DFT results

Q: What does GGA-PBE give for a (100)-oriented HfVNiSi2 surface (I-4m2, tetragonal) (film 5.6 angstroms in thickness)?
A: The calculated E_gap is 0.0 eV.

Q: What does DFT-LDA give for Tl2BiSbSe4 (C2/m, monoclinic)?
A: The calculated E_gap is 0.0 eV.

Q: What does GGA-PBE give for AlInN2 (R3m, rhombohedral)?
A: The calculated E_gap is 0.9 eV.
Experimentally, Al0.5In0.5N (alloy, wurtzite, P63mc) has an optical gap of 2.56 eV (film, sputtered on sapphire, degenerate n-type 10^20-10^21 cm-3, Burstein-Moss shifted).

Q: What does HSEsol give for an isolated sheet of SnBiSbTe4 (R3m, rhombohedral) (2 ML)?
A: The calculated E_gap is 0.7 eV.

Q: What does GW (G0W0@PBEsol) give for TlGaSeTe (Fmmm, orthorhombic)?
A: The calculated E_gap is 0.8 eV.

Q: What does HSE06@PBE give for Na2S (Fm-3m, cubic)?
A: The calculated E_gap is 3.7 eV.

Task: estimate the GGA-PBEsol result for a (110)-oriented ScInN2 surface (P4/mmm, tetragonal) (film 9.1 angstroms in thickness) (remark: doubtful: the gap is so narrow that the bands may be crossed or inverted).
Answer: calculated E_gap 0.1 eV

Task: estimate the GGA-PBE result for a (110)-oriented rock salt NaH surface (film 8.5 angstroms in thickness).
Answer: calculated E_gap 2.6 eV